Simulation summary

Ba2HfTiO6 (space group Fm-3m), (100) surface by r2SCAN meta-GGA => ionization potential (IP) 4.00 eV
Ge1 In3 O6 (space group Cmc2_1) by r2SCAN meta-GGA => volumetric mass density 6.58 g/cc, signed distance to the hull of all other phases (positive above) 131 meV atom⁻¹, energy of cohesion 4.48 eV/atom, N(EF) 0.10 per eV per atom